Calculated properties

HSE predicts that SrPb4SeS4 (Imm2) has a calculated band gap of 1.5 eV.